DFT (r2SCAN) predicts that Hf2Co6C (Fm-3m, No. 225) has a formation energy of -0.3 eV/atom.

DFT-PBEsol gives CuInSe2 (Ima2) (Ima2 order) a formation energy of -0.4 eV/atom. Experimentally, CuInSe2 (I-42d) has a formation enthalpy of -200 kJ/mol, or -0.52 eV/atom.

MACE-MPA-0 (machine-learned potential) gives CaLaSn4 (F-43m) a formation energy of -0.4 eV/atom.

MS1 predicts that V2TiSi2C5 (P3m1, No. 156) (remark: doubtful: it includes the strain energy of another functional's geometry) has a formation energy of 0.1 eV/atom.

DFT-PBEsol gives ScWRu (Imma, No. 74) a formation energy of -0.2 eV/atom.

r2SCAN+D3(BJ) gives Hf3SSeTe4 (P3m1, No. 156) a formation energy of -1.2 eV/atom.

hybrid DFT (HSE06) predicts that Pd2Te3 (R-3, No. 148) (remark: doubtful: it includes the strain energy of another functional's geometry) has a formation energy of -0.4 eV/atom.

PET-OMat-S (machine-learned potential) gives LuIn2BiTe4 (P2/m, No. 10) a formation energy of -0.6 eV/atom.

r2SCAN+SOC gives Sc8Sn4TeSe3 (R-3m, No. 166) a formation energy of -1.2 eV/atom.

DFT (r2SCAN) gives RhPt5Ag4 (P4/mmm, No. 123) a formation energy of 0.0 eV/atom.

PBEsol+D3(BJ) predicts that PbCd2ZnSe4 (Cm, No. 8) (remark: doubtful: it includes the strain energy of another functional's geometry) has a formation energy of -0.4 eV/atom.

PET-OMat-S (machine-learned potential) gives AlB6Sb7 (R3) a formation energy of 0.4 eV/atom.

DFT-PBEsol predicts that Sr2ZrPt3Sb4 (P-4m2) has a formation energy of -0.8 eV/atom.

MS1 predicts that SrSO (Imm2, No. 44) has a formation energy of -1.9 eV/atom.

hybrid DFT (HSE06) gives PdV7Ge4 (P-3m1, No. 164) (remark: doubtful: it includes the strain energy of another functional's geometry) a formation energy of -0.3 eV/atom.

RPA@PBEsol predicts that Co4Rh (I4/m, No. 87) (remark: doubtful: it includes the strain energy of another functional's geometry) has a formation energy of 0.0 eV/atom.